Simulation summary

At the rev-vdW-DF2 level, the reaction Al(acac)(CH3)* → Al(acac)* + CH3* on Mo(111) (acac: acetylacetonate) (remark: this method puts whole depositions too far uphill) shows a reaction energy relative to isolated adsorbed species, without coadsorbate interactions of 0.13 eV.
At the r2SCAN ΔSCF level, an O atom (neighbours Ga at 1.87 Å (which has 4 O), In at 2.04 Å (4 O), In at 2.20 Å (4 O); 2.53 Å from the defect) at an O vacancy (charge 0; the missing O was bonded to 3 In; nearest metals In at 1.8 Å, In at 2.0 Å, In at 2.0 Å, Ga at 3.2 Å and In at 3.6 Å) in In-Ga-O in the amorphous phase (In:Ga at. ratio 1:1) (remark: not checked against measurements; a learned potential made the glass) shows an oxygen 1s core-level binding energy minus its mean value in the film without defects of -0.30 eV.
According to r²SCAN, the fcc Cu(111) / D513 Pd2Al3(11-20) junction (listed from the bottom up, matched at 20:3 surface cells, strained by up to 1.1%, each crystal's close-packed rows turned from the last one's by 13°) (remark: an idealized interface) has an areal Bader charge density of the bottom Cu of -3.0 e/nm² and a net Bader charge per area of the upper Pd2Al3 of 3.0 e/nm².
According to ωB97M-V/SMD//B3LYP-D4 with no outer waters, [Co(NH3)5(H2O)]3+ (solvent: water) (oct., spin mult. 1) has a lowest Wiberg bond order from Co to ammonia of 0.40, a highest Wiberg bond order from Co to ammonia of 0.48 and a WBI for the Co–O_water bond of 0.26.
At the r2SCAN+rVV10 level, the reaction Si-H + HCl → Si-Cl + H2 of one molecule with one Si-H bond in hydrogenated amorphous silicon carbon nitride (SiCN:H) with 39 at.% H (model composition Si36N22C28H54) (at one 1.5 Å bond picked for a low product, with the attacked Si bonded to 1 H, 1 N and 2 C, and the leaving H to 1 Si) (remark: not checked against measurements; the glass is a bond-switching model) shows a pre-reactive complex energy relative to the separated reactants (free molecule and empty glass) of -0.38 eV.
At the rev-vdW-DF2 level, the surface step RuF* + H* → Ru* + HF* on a Ru(0001) surface (remark: this method puts whole depositions too far uphill) shows a reaction energy relative to isolated adsorbed species, without coadsorbate interactions of 1.49 eV.
At the r2SCAN+rVV10 level, the etch step (*O)3HfF + HCl(g) → (*O)2HfClF···*OH (HCl adding across the Hf-O back bond; Hf in place of the reacting Si atom) on OH-terminated SiO2(101) (α-cristobalite, single silanols, 4.9 OH nm⁻²) (supercell cross-section 1.63 nm²) (remark: not checked against measurements) shows a relative energy of the product (separated reactants = 0) of -0.76 eV and a reaction energy ΔE at the best site identified (product minus isolated reactants) of -1.02 eV.
According to r2SCAN-D4//ωB97X-D3(BJ), the gas-phase dissociative ionization e⁻ + TaClBr → TaCl + Br⁺ + 2 e⁻ (remark: not checked against measurements; includes a large, rough spin-orbit shift; a ground state's spin is unsure) has a thermochemical onset at 0 K of 16.61 eV.
According to RPBE//rev-vdW-DF2, COH(a) → OH(a) + C(a) on the iridium (111) surface has a forward barrier E_a,fwd, referenced to the adsorbed reactant of 1.80 eV.
According to harmonic transition-state theory on rev-vdW-DF2, the reaction Mo((CH3)3CN)(NH2)* → Mo((CH3)3CN)(NH)* + H* on Mo/N-terminated β-Mo2N(001) (remark: this method missed its lab check on barriers; the program warned about an electronic state) has a log10(k_1/s⁻¹), forward step, T = 200 °C of 2.7, a log10(k_1/s⁻¹), forward step, T = 300 °C of 4.5, a log10(k_1/s⁻¹), forward step, T = 400 °C of 5.8 and a log₁₀(k_−1/s⁻¹), reverse step, per site with θ = 1 for each reacting adsorbate, T = 300 °C of 2.5.
At the r²SCAN level, an O atom (bonded to 1 Ga and 3 Zn; to 1 Ga and 2 Zn without the defect; 3.30 Å from the defect) at interstitial H (charge +1; as a hydroxyl; nearest metals Ga at 2.4 Å, Ga at 2.4 Å, Ga at 2.9 Å, Ga at 3.1 Å and Ga at 3.7 Å) in amorphous Ga-Zn oxide (Ga:Zn = 1:1) (remark: not checked against measurements; a learned potential made the glass; without the cell's charged background, about 0.2 eV higher per unit of positive charge; with the core hole its sign may differ) shows an initial-state O 1s core-level binding energy shift relative to the O average in the defect-free film of -0.10 eV and an O 1s binding energy shift in the initial-state approximation, relative to the same atom without the defect of 0.32 eV.
According to r²SCAN, K on the In site in monoclinic ordered In0.125Al0.875N in Cm, no. 8 (alloy with ordered site occupancies) has a Bader charge on K for defect charge state q = -2 of 0.67 e.